Simulation summary

compound	space group	theory	result
AgGa3	Pmm2, No. 25	DFT-r2SCAN	ε″ (interband, 0.5 eV) 92; ε″ (interband, 0.75 eV) 83; ε″ (interband, 1 eV) 67; ε″ (interband, 1.25 eV) 41; ε″ (interband, 1.5 eV) 36; ε″ (interband, 2 eV) 37
Ba2AgSb2	C2/m, No. 12	r2SCAN+rVV10	volume per atom 34.6 Å³ per atom
Pu2HBr3	C2/m, No. 12	r2SCAN+U	modulus of the Pu atomic spin moment with SO coupling 4.81 μB; net spin moment with SOC 11.70 μB per formula unit
Rb3AgPu2Se6	C2/m, No. 12	r2SCAN+rVV10	formation energy -1.39 eV per atom